Computed values

Compound; Space group; System; Functional; Result
HfNb3Si3Ge; Pm, no. 6; -; DFT (PBEsol); DOS near EF (about ±0.2 eV) 0.553 states/eV per atom
YRu4Al8; I4/mmm, no. 139; -; DFT (PBEsol); enthalpy of formation -0.53 eV per atom
Cs2NaI3; P-3m1, no. 164; -; RPBE+D3; softest optical mode frequency at q = 0 (negative if unstable) 34.39 cm^-1
ordered InP0.25As0.75; Pc, no. 7; -; DFT (PBEsol); average of the 4 shortest interatomic distances from the In site 2.615 Å
GaAlInN3; P3m1, no. 156; -; DFT (PBEsol); "softest optical mode frequency at q = 0 (negative if unstable) 122.1 cm^-1; direction-averaged optical dielectric constant 7.702; zero-frequency electronic refractive index (directional average) 2.775; refractive index difference ne − no 0.072"
CsCdSb; P4/nmm, no. 129; -; DFT (PBEsol); bulk modulus 19 GPa
W3SnSSe7; P3m1, no. 156; -; PBE+D3(BJ); "density 8.434 g cm⁻³; mean distance to the closest neighbouring atom 2.586 Å; a-axis lattice constant 3.304 Å; unit cell dimension c 26.13 Å; average of the 6 shortest interatomic distances from the Sn site 2.795 Å"
MoVSTe3; P3m1; -; PBE+D3(BJ); "DOS near EF (about ±0.2 eV) 0.447 states/eV per atom; DOS spin polarization near EF -46.12 %; largest on-site spin moment 0.685 μB"
Y2InGaS6; P-6m2, no. 187; 3 GPa; HSE06@PBE; calculated direct gap Eg,dir 1.401 eV
ZrMo3N4; P-3m1, no. 164; sheared by +3.38% between the [1-100] and [0001] axes; r2SCAN meta-GGA; "DOS near EF (about ±0.2 eV) 0.376 states/eV per atom; E_strained − E_unstrained 9.442 meV atom⁻¹; tangential stress 8.495 GPa"
GeSn3Zn2O6; P4mm, no. 99; -; r2SCAN+rVV10; V/N 16.3 Å³/atom
TaTiN2; P-6, no. 174; (0001) in-plane biaxial strain of +1.5%; DFT (PBE); calculated band gap 0.00 eV